Relaxed structures from a DFT study of Si on Hf's site near the interface of monoclinic HfO2(001) on amorphous SiO2

They can include metastable forms and reference structures, such as a clean host or a free molecule. Learned potentials proposed many of the starting structures, and made any amorphous part.

A periodic cell (Hf49O178Si40, charge +2), relaxed in r2SCAN:
267
Lattice="11.4649 0 0 0.1224 11.5557 0 0 0 26.6217" pbc="T T T"
O 0.508 3.971 0.03
O 10.482 1.771 0.082
O 7.917 8.831 0.146
O 3.396 11.152 0.087
O 6.12 4.164 0.231
O 2.98 7.97 0.405
O 2.792 2.186 0.502
Si 3.897 6.524 0.472
O 0.765 9.146 0.532
O 7.457 0.204 0.638
O 9.651 5.264 0.552
O 5.421 7.013 0.647
Hf 5.681 11.377 0.658
Hf 10.005 8.965 0.962
Hf 0.777 2.192 1.196
Hf 7.735 4.501 1.181
Hf 4.693 3.236 1.294
Hf 9.122 0.775 1.395
O 3.648 5.198 1.463
Hf 0.135 5.541 1.558
Hf 2.384 10.024 1.644
Hf 6.769 7.985 1.664
O 1.177 0.262 1.795
O 8.274 2.692 1.774
O 5.79 9.716 1.883
O 10.631 7.333 2
O 5.452 1.52 2.331
O 7.71 6.171 2.421
O 10.109 10.686 2.416
O 0.924 3.755 2.521
O 10.793 1.756 2.72
O 8.586 8.663 2.706
O 6.263 4.058 2.768
O 3.208 8.527 2.805
O 3.859 11.046 2.791
O 1.552 6.282 2.899
O 3.532 2.991 3.128
O 10.293 5.105 3.236
O 8.129 0.577 3.288
O 1.147 9.75 3.329
O 5.864 7.6 3.491
Hf 0.181 0.015 3.65
Hf 7.118 2.313 3.628
Hf 2.55 4.702 3.699
Hf 9.485 6.97 3.684
Hf 4.798 9.383 3.77
Hf 3.948 1.151 3.959
Hf 10.836 3.362 4.123
Hf 6.288 5.703 4.126
Hf 8.654 10.307 4.082
Hf 1.762 7.944 4.176
O 1.918 0.862 4.38
O 8.832 3.053 4.49
O 4.287 5.431 4.451
O 6.649 10.066 4.455
O 11.185 7.59 4.589
O 5.831 1.336 5.004
O 1.292 3.68 5.088
O 8.197 5.94 5.095
O 10.528 10.561 5.08
O 11.134 1.489 5.339
O 3.668 8.248 5.266
O 6.569 3.797 5.353
O 2.05 6.094 5.449
O 8.907 8.406 5.373
O 4.336 10.738 5.381
O 3.574 2.093 5.88
O 8.265 11.32 5.934
O 10.478 4.389 5.965
O 1.361 8.948 6.028
O 5.951 6.581 6.059
Hf 1.584 1.743 6.258
Hf 8.456 4.08 6.302
Hf 10.819 8.642 6.337
Hf 6.267 10.984 6.268
Hf 3.935 6.382 6.364
Hf 9.888 0.443 6.692
Hf 5.313 2.764 6.676
Hf 0.741 5.071 6.769
Hf 7.683 7.366 6.759
Hf 3.122 9.662 6.782
O 2.09 11.432 7.036
O 8.955 2.268 7.124
O 4.337 4.534 7.132
O 6.668 9.127 7.096
O 11.294 6.863 7.251
O 6.201 1.071 7.647
O 1.64 3.371 7.705
O 10.879 10.302 7.682
O 8.559 5.679 7.766
O 3.989 7.94 7.832
O 0.081 1.319 7.952
O 6.995 3.659 7.975
O 9.338 8.226 8.023
O 4.769 10.536 7.957
O 2.422 5.93 8.058
O 8.823 0.126 8.516
O 4.299 2.45 8.551
O 11.159 4.729 8.665
O 6.653 7.059 8.717
O 2.083 9.334 8.738
Hf 7.901 1.909 8.878
Hf 3.309 4.183 8.931
Hf 5.665 8.825 8.935
Hf 1.07 11.136 8.875
Hf 10.217 6.535 9.049
Hf 4.705 0.613 9.268
Hf 9.378 9.879 9.317
Hf 0.141 2.888 9.355
Hf 7.098 5.217 9.4
Hf 2.468 7.465 9.423
O 2.693 0.355 9.598
O 7.396 9.609 9.685
O 9.62 2.465 9.888
O 5.055 4.933 9.857
O 0.478 7.191 9.965
O 6.59 0.875 10.253
O 2.039 3.113 10.29
O 11.269 10.107 10.261
O 8.951 5.401 10.398
O 0.449 0.987 10.54
O 7.306 3.331 10.526
O 4.355 7.772 10.479
O 5.17 10.246 10.521
O 2.746 5.586 10.648
O 9.566 7.978 10.72
O 4.319 1.555 11.126
O 8.978 11.018 11.106
O 11.274 3.786 11.32
Hf 2.318 1.151 11.503
O 2.075 8.5 11.548
Hf 9.207 3.679 11.592
Hf 4.705 5.905 11.621
O 6.685 6.106 11.559
Hf 7.094 10.539 11.553
Hf 11.316 8.414 11.7
Hf 6.131 2.233 11.787
Hf 10.599 0.098 11.864
Hf 1.61 4.45 11.968
Hf 4.076 9.454 12.007
O 2.879 10.92 12.106
O 7.401 8.79 12.335
Hf 8.317 7.08 12.4
O 4.938 3.846 12.503
O 1.636 7.457 12.504
O 9.634 1.707 12.846
O 10.859 9.956 12.779
O 7.205 0.726 12.882
O 2.521 2.827 12.886
O 7.608 3.136 13.042
O 9.451 4.991 13.082
O 5.461 10.559 13.095
O 0.723 0.659 13.162
O 3.19 5.483 13.194
O 10.42 7.235 13.17
O 4.165 7.724 13.152
O 0.635 5.301 13.446
Si 3.984 3.045 13.585
O 4.764 1.573 13.662
Si 8.23 1.769 13.677
Si 2.83 6.973 13.678
Si 10.627 5.749 13.909
Si 5.056 0.05 14.313
O 1.561 9.845 14.29
O 8.076 6.963 14.364
Si 0.822 11.319 14.512
O 3.863 3.574 15.054
O 2.266 7.417 15.104
O 3.927 10.978 15.068
O 10.8 11.073 15.155
O 8.175 1.731 15.291
O 6.167 0.23 15.436
O 10.562 5.437 15.494
Si 1.564 8.825 15.568
O 8.937 9.154 15.588
O 1.57 0.459 15.71
Si 8.247 7.678 15.797
O 11.481 8.631 15.935
Si 10.336 9.794 16.067
Si 6.89 1.402 16.286
Si 2.916 11.132 16.325
O 5.957 2.732 16.43
Si 4.581 3.61 16.504
O 6.791 7.796 16.451
O 2.406 9.624 16.709
O 4.773 5.186 16.766
O 9.106 6.884 16.939
Si 10.353 5.867 17.064
O 3.49 0.339 17.545
O 3.505 2.987 17.52
O 0.229 6.605 17.582
O 10.275 10.26 17.591
O 7.232 0.797 17.738
O 4.607 7.735 17.694
Si 6.131 8.312 17.822
O 6.422 9.892 17.846
Si 4.243 6.168 17.955
O 10.102 4.694 18.196
O 2.669 6.009 18.162
Si 3.125 1.688 18.394
O 1.56 1.642 18.739
Si 7.081 11.071 18.741
Si 1.254 6.4 18.814
O 5.054 5.645 19.247
O 6.703 7.699 19.223
Si 10.111 10.567 19.163
O 8.508 10.698 19.425
O 10.787 0.366 19.498
O 4.066 1.737 19.684
Si 10.764 4.388 19.693
O 0.694 5.21 19.749
O 1.387 7.751 19.664
Si 0.435 1.459 19.9
O 5.951 11.319 19.861
O 11.086 2.842 19.983
O 10.795 9.387 20.049
Si 6.198 6.419 20.079
O 7.435 5.443 20.361
O 1.869 10.153 20.516
Si 0.801 8.925 20.585
Si 4.881 0.771 20.688
O 9.836 4.855 20.939
O 1.223 1.019 21.271
O 5.956 1.665 21.479
O 5.489 6.785 21.5
O 3.733 0.03 21.587
Si 8.377 4.986 21.595
Si 2.255 11.261 21.649
O 5.288 4.132 21.951
O 0.719 8.448 22.14
O 7.813 3.557 22.184
Si 6.314 2.947 22.366
Si 5.056 5.625 22.541
O 8.309 6.135 22.765
O 3.535 5.687 23.027
O 1.824 10.614 23.098
Si 0.934 9.287 23.511
O 6.056 2.401 23.885
O 5.975 5.753 23.87
Si 7.367 6.526 24.044
O 10.946 9.697 24.073
O 10.161 0.591 24.309
O 1.645 4.681 24.342
O 7.079 8.089 24.308
O 11.243 2.907 24.387
Si 3.19 5.034 24.466
O 8.377 10.276 24.496
O 3.551 1.25 24.598
O 10.609 5.395 24.736
O 1.621 8.404 24.698
Si 9.899 10.651 24.817
Si 4.794 2.301 24.863
O 4.052 3.73 24.884
Si 0.281 4.3 25.052
Si 11.091 1.538 25.182
Si 7.298 9.364 25.296
O 8.089 5.948 25.394
O 3.548 6.098 25.589
O 1.117 0.991 25.676
O 5.979 10.201 25.688
Si 9.663 6.165 25.789
Si 2.743 0.952 25.979
O 10.046 7.701 25.988
Si 1.498 7.962 26.257
O 5.219 1.785 26.364
O 10.045 10.697 26.443
O 0.913 6.516 26.603

A periodic cell (Hf49O178Si40, charge +1, net moment 1 μB), relaxed in r2SCAN:
267
Lattice="11.4649 0 0 0.1224 11.5557 0 0 0 26.6217" pbc="T T T"
O 0.993 6.496 0.02
O 3.407 11.156 0.04
O 10.497 1.77 0.097
O 0.505 3.967 0.068
O 8.036 8.746 0.093
O 6.225 4.127 0.254
O 2.792 2.184 0.52
O 9.648 5.322 0.495
O 0.657 9.133 0.49
Si 3.992 6.531 0.57
O 5.568 6.902 0.63
O 7.45 0.188 0.673
O 3.184 8.001 0.743
Hf 5.654 11.378 0.744
Hf 9.956 9.078 1.095
Hf 0.792 2.163 1.229
Hf 4.744 3.236 1.326
Hf 7.784 4.496 1.253
Hf 9.105 0.806 1.421
O 3.737 5.171 1.493
Hf 0.156 5.524 1.598
Hf 2.375 9.961 1.551
Hf 6.813 7.955 1.682
O 1.18 0.221 1.758
O 8.327 2.69 1.807
O 10.583 7.338 1.945
O 5.867 9.69 1.902
O 5.476 1.492 2.344
O 10.113 10.677 2.399
O 0.932 3.73 2.542
O 7.749 6.172 2.464
O 10.821 1.714 2.742
O 3.241 8.459 2.743
O 8.584 8.676 2.736
O 3.887 10.999 2.711
O 6.292 4.038 2.792
O 1.571 6.241 2.893
O 3.56 2.969 3.125
O 10.287 5.088 3.204
O 1.18 9.707 3.248
O 8.148 0.574 3.305
O 5.861 7.577 3.462
Hf 7.136 2.312 3.696
Hf 2.572 4.667 3.736
Hf 9.482 6.953 3.713
Hf 0.357 11.552 3.664
Hf 4.843 9.387 3.77
Hf 3.97 1.115 3.971
Hf 8.654 10.316 4.14
Hf 10.852 3.346 4.162
Hf 6.294 5.695 4.175
Hf 1.747 7.913 4.177
O 1.946 0.832 4.359
O 8.854 3.039 4.506
O 4.301 5.402 4.467
O 6.656 10.039 4.473
O 11.196 7.562 4.563
O 5.852 1.331 5.01
O 10.545 10.575 5.049
O 1.315 3.682 5.096
O 8.214 5.939 5.108
O 3.662 8.268 5.199
O 11.172 1.489 5.345
O 4.359 10.77 5.328
O 6.597 3.793 5.371
O 2.066 6.106 5.444
O 8.937 8.404 5.377
O 3.589 2.108 5.838
O 1.347 8.992 5.921
O 8.271 11.314 5.944
O 10.496 4.392 5.952
O 5.954 6.603 6.043
Hf 1.603 1.755 6.291
Hf 6.262 10.979 6.311
Hf 8.475 4.069 6.356
Hf 3.931 6.377 6.403
Hf 10.832 8.632 6.359
Hf 9.908 0.437 6.726
Hf 5.308 2.767 6.714
Hf 0.762 5.078 6.812
Hf 7.694 7.36 6.799
Hf 3.105 9.668 6.755
O 2.14 11.469 7.024
O 8.971 2.253 7.131
O 4.375 4.55 7.146
O 6.702 9.135 7.099
O 11.314 6.873 7.24
O 6.202 1.064 7.647
O 10.877 10.287 7.646
O 1.647 3.358 7.704
O 8.574 5.663 7.767
O 4.001 7.964 7.786
O 4.773 10.531 7.927
O 0.098 1.297 7.954
O 7.011 3.637 7.991
O 9.345 8.205 8.035
O 2.444 5.921 8.054
O 8.827 0.097 8.524
O 4.252 2.429 8.515
O 2.004 9.312 8.506
O 11.151 4.718 8.626
O 6.662 7.042 8.684
Hf 7.909 1.887 8.913
Hf 1.084 11.125 8.887
Hf 3.323 4.219 8.99
Hf 5.663 8.816 8.956
Hf 10.225 6.529 9.087
Hf 4.696 0.609 9.292
Hf 0.157 2.901 9.384
Hf 7.097 5.215 9.449
Hf 9.379 9.844 9.369
Hf 2.494 7.566 9.473
O 2.702 0.261 9.667
O 7.39 9.546 9.725
O 9.634 2.449 9.868
O 5.093 4.889 9.869
O 0.528 7.107 9.927
O 6.588 0.85 10.248
O 11.263 10.14 10.206
O 2.024 3.185 10.303
O 8.966 5.388 10.404
O 4.435 7.742 10.402
O 7.332 3.301 10.54
O 5.131 10.242 10.514
O 0.458 1.002 10.553
O 2.833 5.611 10.649
O 9.689 7.929 10.729
O 4.314 1.634 11.066
O 2.112 8.845 11.115
O 8.968 10.962 11.14
O 11.253 3.87 11.266
Hf 2.311 1.215 11.54
O 6.716 6.116 11.522
Hf 9.214 3.628 11.604
Hf 7.059 10.464 11.61
Hf 4.709 5.919 11.651
Hf 0.116 8.252 11.725
Hf 6.13 2.199 11.804
Hf 10.754 11.54 11.844
Hf 3.861 9.467 11.913
Hf 1.555 4.595 12.047
Hf 8.412 7.032 12.389
O 7.523 8.761 12.371
O 3.029 11.147 12.35
O 5.008 3.855 12.502
O 1.467 6.88 12.583
O 10.998 9.835 12.715
O 9.64 1.661 12.798
O 7.211 0.67 12.879
O 2.539 2.891 12.853
O 4.013 7.707 13.01
O 7.607 3.074 13.056
O 9.352 4.939 13.098
O 5.459 10.504 13.089
O 0.701 0.659 13.153
O 10.486 7.071 13.173
O 3.287 5.389 13.289
O 4.777 1.588 13.61
Si 3.996 3.097 13.559
Si 2.719 6.884 13.606
Si 8.25 1.705 13.655
O 0.476 4.781 13.666
Si 10.588 5.585 13.949
Si 5.032 0.04 14.251
O 1.602 9.825 14.269
O 8.084 6.935 14.364
Si 0.839 11.295 14.477
O 3.882 3.503 15.073
O 2.303 7.405 15.083
O 3.928 11.017 15.087
O 10.791 11.035 15.058
O 8.208 1.668 15.277
O 6.144 0.234 15.393
O 10.406 5.391 15.547
Si 1.6 8.798 15.541
O 8.944 9.132 15.56
O 1.533 0.419 15.722
Si 8.226 7.673 15.775
O 11.51 8.635 15.93
Si 10.347 9.781 16.003
Si 6.898 1.372 16.242
Si 2.906 11.118 16.32
O 6.004 2.725 16.436
O 6.758 7.84 16.408
Si 4.614 3.574 16.5
O 2.425 9.6 16.698
O 4.801 5.152 16.78
O 9.034 6.912 16.99
Si 10.256 5.862 17.085
O 3.546 2.969 17.54
O 10.26 10.325 17.506
O 3.44 0.315 17.578
O 0.153 6.583 17.579
O 7.22 0.766 17.706
O 4.569 7.705 17.661
Si 6.084 8.305 17.783
Si 4.202 6.141 17.921
O 6.334 9.889 17.868
O 2.621 5.968 18.086
O 10.025 4.687 18.224
Si 3.104 1.682 18.392
O 1.53 1.685 18.727
Si 7.052 11.064 18.718
Si 1.22 6.364 18.763
Si 10.087 10.572 19.078
O 6.659 7.675 19.182
O 4.953 5.658 19.272
O 8.489 10.667 19.378
O 10.76 0.361 19.476
O 1.39 7.714 19.619
O 4.01 1.721 19.714
Si 10.731 4.375 19.685
O 0.671 5.183 19.724
Si 0.406 1.457 19.873
O 10.783 9.365 19.919
O 5.969 11.358 19.88
O 11.043 2.83 20
Si 6.143 6.414 20.049
O 7.375 5.416 20.312
Si 0.769 8.907 20.483
O 1.851 10.126 20.465
Si 4.853 0.768 20.698
O 9.808 4.856 20.932
O 1.2 0.992 21.238
O 5.884 1.686 21.529
Si 8.337 5.004 21.542
O 5.49 6.802 21.499
Si 2.228 11.232 21.602
O 3.832 11.541 21.583
O 5.236 4.163 21.994
O 0.601 8.45 22.041
O 7.768 3.597 22.181
Si 6.272 2.979 22.385
Si 5.064 5.668 22.569
O 8.303 6.211 22.659
O 1.761 10.574 23.046
O 3.573 5.772 23.129
Si 0.79 9.298 23.399
O 6.053 2.464 23.919
O 6.037 5.8 23.866
Si 7.404 6.633 23.949
O 10.803 9.761 23.942
O 7.074 8.184 24.23
O 10.134 0.653 24.321
O 11.304 2.912 24.402
O 1.739 4.674 24.43
O 8.299 10.38 24.52
O 3.543 1.367 24.606
Si 3.255 5.134 24.582
O 1.327 8.343 24.621
O 10.708 5.397 24.706
Si 9.834 10.717 24.795
Si 4.81 2.375 24.92
O 4.138 3.845 25.04
Si 0.356 4.284 25.086
Si 11.11 1.548 25.201
O 8.213 6.154 25.277
Si 7.295 9.382 25.314
O 1.126 0.971 25.663
Si 9.747 6.168 25.728
O 3.554 6.254 25.671
O 5.973 10.144 25.795
O 10.389 7.712 25.872
Si 2.752 0.978 25.977
Si 0.635 7.913 26.019
O 5.23 1.786 26.392
O 10.03 10.687 26.412

A periodic cell (Hf49O178Si40, charge +2), relaxed in r2SCAN:
267
Lattice="11.4649 0 0 0.1224 11.5557 0 0 0 26.6217" pbc="T T T"
O 1.041 6.536 0.046
O 10.511 1.813 0.058
O 0.536 4.001 0.058
O 8.073 8.767 0.1
O 3.439 11.182 0.084
O 5.829 4.407 0.214
Si 4.696 5.678 0.399
O 2.796 2.176 0.504
O 0.638 9.161 0.476
O 7.452 0.209 0.622
O 9.628 5.31 0.55
O 5.74 6.864 0.621
Hf 5.681 11.323 0.667
O 3.319 8.329 1.109
Hf 9.988 9.101 1.09
Hf 0.764 2.205 1.225
Hf 7.671 4.564 1.158
Hf 9.106 0.835 1.371
Hf 4.626 2.997 1.446
O 8.245 2.76 1.634
O 3.833 4.951 1.594
Hf 0.187 5.552 1.599
Hf 2.337 10.062 1.597
Hf 6.859 8.006 1.718
O 1.139 0.293 1.768
O 5.888 9.722 1.905
O 10.605 7.356 1.956
O 5.447 1.37 2.39
O 10.104 10.7 2.391
O 0.943 3.74 2.541
O 7.77 6.117 2.456
O 3.288 8.362 2.587
O 10.775 1.758 2.719
O 6.281 3.995 2.726
O 8.6 8.67 2.739
O 3.828 10.937 2.798
O 1.607 6.226 2.89
O 3.493 2.851 3.173
O 10.341 5.117 3.235
O 8.153 0.606 3.258
O 1.179 9.717 3.28
O 5.886 7.566 3.449
Hf 0.196 0.029 3.68
Hf 7.129 2.312 3.697
Hf 2.576 4.648 3.748
Hf 9.494 6.944 3.724
Hf 4.862 9.374 3.775
Hf 3.953 1.03 4.066
Hf 8.651 10.335 4.133
Hf 10.85 3.364 4.166
Hf 6.3 5.669 4.179
Hf 1.706 7.901 4.157
O 1.923 0.786 4.403
O 8.839 3.06 4.463
O 4.313 5.357 4.462
O 6.654 10.042 4.464
O 11.2 7.54 4.578
O 5.864 1.343 5.029
O 10.536 10.574 5.044
O 1.316 3.664 5.103
O 8.214 5.935 5.104
O 3.623 8.274 5.091
O 11.149 1.488 5.332
O 6.591 3.797 5.351
O 2.069 6.087 5.431
O 8.94 8.404 5.37
O 4.38 10.752 5.355
O 3.582 2.065 5.885
O 1.342 8.952 5.93
O 8.268 11.325 5.92
O 10.491 4.375 5.962
O 5.945 6.608 6.013
Hf 1.58 1.743 6.315
Hf 6.272 10.969 6.338
Hf 8.471 4.064 6.359
Hf 3.926 6.355 6.394
Hf 10.822 8.621 6.378
Hf 9.9 0.43 6.738
Hf 5.311 2.76 6.733
Hf 3.087 9.655 6.749
Hf 0.76 5.069 6.827
Hf 7.691 7.352 6.8
O 2.131 11.45 7.03
O 8.957 2.243 7.118
O 4.371 4.545 7.141
O 6.711 9.131 7.095
O 11.308 6.86 7.242
O 10.872 10.276 7.646
O 6.199 1.052 7.656
O 1.645 3.347 7.714
O 3.999 7.959 7.734
O 8.569 5.651 7.759
O 0.091 1.287 7.95
O 4.77 10.518 7.933
O 7.003 3.627 7.982
O 2.442 5.912 8.048
O 9.338 8.193 8.032
O 8.813 0.083 8.516
O 4.264 2.431 8.529
O 2.008 9.302 8.506
O 11.151 4.709 8.629
O 6.65 7.03 8.663
Hf 7.902 1.879 8.92
Hf 1.082 11.113 8.899
Hf 3.318 4.212 9.002
Hf 5.655 8.809 8.958
Hf 10.219 6.518 9.097
Hf 4.689 0.599 9.305
Hf 0.154 2.893 9.399
Hf 9.371 9.83 9.381
Hf 7.09 5.209 9.457
Hf 2.483 7.555 9.478
O 2.695 0.258 9.668
O 7.381 9.53 9.726
O 9.629 2.439 9.861
O 5.089 4.883 9.866
O 0.523 7.093 9.931
O 11.259 10.131 10.206
O 6.585 0.843 10.251
O 2.024 3.178 10.31
O 8.964 5.374 10.396
O 4.427 7.735 10.379
O 7.326 3.293 10.537
O 5.127 10.234 10.516
O 0.453 0.994 10.554
O 2.83 5.605 10.649
O 9.685 7.923 10.725
O 4.309 1.62 11.074
O 2.108 8.832 11.114
O 8.964 10.953 11.137
O 11.249 3.858 11.267
O 6.713 6.112 11.511
Hf 2.304 1.211 11.554
Hf 9.209 3.617 11.609
Hf 7.053 10.458 11.617
Hf 4.705 5.907 11.656
Hf 0.111 8.24 11.734
Hf 6.125 2.19 11.811
Hf 3.857 9.461 11.916
Hf 10.75 11.532 11.852
Hf 1.552 4.588 12.06
O 3.021 11.136 12.345
Hf 8.405 7.026 12.406
O 7.518 8.756 12.376
O 5.005 3.852 12.497
O 1.465 6.868 12.588
O 10.99 9.823 12.714
O 9.636 1.656 12.793
O 7.211 0.661 12.88
O 2.541 2.885 12.864
O 4.015 7.688 12.994
O 7.605 3.065 13.055
O 9.346 4.932 13.096
O 5.454 10.504 13.088
O 0.7 0.651 13.154
O 10.48 7.061 13.174
O 3.283 5.378 13.29
O 4.781 1.589 13.614
Si 3.999 3.1 13.568
Si 2.72 6.876 13.609
Si 8.25 1.697 13.658
O 0.466 4.769 13.668
Si 10.58 5.576 13.956
Si 5.036 0.038 14.257
O 1.604 9.82 14.268
O 8.078 6.923 14.371
Si 0.843 11.29 14.484
O 3.903 3.519 15.079
O 2.314 7.402 15.082
O 3.928 11.016 15.086
O 10.794 11.027 15.057
O 8.214 1.661 15.277
O 6.15 0.229 15.396
Si 1.606 8.793 15.543
O 8.951 9.121 15.545
O 10.401 5.383 15.551
O 1.537 0.414 15.726
Si 8.23 7.668 15.782
O 11.516 8.625 15.928
Si 10.35 9.77 16
Si 6.906 1.366 16.248
Si 2.911 11.114 16.325
O 6.014 2.718 16.442
O 6.765 7.843 16.415
Si 4.629 3.573 16.512
O 2.43 9.594 16.699
O 4.826 5.145 16.814
O 9.045 6.912 16.994
Si 10.263 5.857 17.091
O 3.55 2.963 17.538
O 10.253 10.307 17.504
O 3.448 0.309 17.58
O 0.17 6.566 17.58
O 7.233 0.76 17.709
O 4.583 7.7 17.683
Si 6.095 8.306 17.793
O 6.333 9.891 17.879
Si 4.221 6.136 17.951
O 2.641 5.96 18.107
O 10.026 4.683 18.231
Si 3.107 1.677 18.39
O 1.533 1.676 18.721
Si 7.06 11.062 18.724
Si 1.231 6.345 18.771
Si 10.088 10.554 19.076
O 6.689 7.677 19.188
O 4.973 5.67 19.31
O 8.493 10.658 19.385
O 10.772 0.336 19.471
O 1.386 7.687 19.643
O 4.008 1.719 19.716
Si 10.742 4.355 19.682
O 0.686 5.153 19.72
Si 0.408 1.44 19.865
O 10.779 9.343 19.916
O 5.985 11.37 19.89
O 11.038 2.807 19.992
Si 6.177 6.425 20.064
O 7.407 5.426 20.338
Si 0.762 8.89 20.488
O 1.847 10.105 20.47
Si 4.848 0.764 20.697
O 9.835 4.834 20.945
O 1.203 0.979 21.234
O 5.551 6.819 21.529
O 5.852 1.689 21.556
Si 8.367 4.977 21.552
Si 2.229 11.219 21.594
O 3.832 11.526 21.577
O 5.245 4.178 22.033
O 0.584 8.451 22.055
O 7.778 3.572 22.175
Si 6.278 2.977 22.392
Si 5.09 5.692 22.584
O 8.352 6.146 22.716
O 1.771 10.572 23.049
O 3.604 5.866 23.151
Si 0.802 9.299 23.404
O 6.103 2.456 23.94
O 6.05 5.795 23.904
Si 7.438 6.587 23.976
O 10.831 9.773 23.988
O 7.176 8.151 24.232
O 10.151 0.682 24.302
O 11.416 2.921 24.379
O 1.704 4.856 24.425
Si 3.261 5.137 24.549
O 8.32 10.397 24.516
O 3.608 1.262 24.623
O 1.343 8.339 24.625
O 10.652 5.362 24.736
O 4.04 3.744 24.831
Si 9.852 10.751 24.796
Si 4.823 2.339 24.891
Si 0.372 4.317 25.078
Si 11.146 1.565 25.17
Si 7.349 9.363 25.297
O 8.173 6.082 25.358
O 1.14 0.943 25.648
O 3.736 6.046 25.792
Si 9.731 6.149 25.776
O 5.996 10.089 25.756
O 10.386 7.687 25.884
Si 2.753 0.953 25.966
Si 0.641 7.925 26.02
O 5.281 1.834 26.399
O 10.025 10.744 26.421
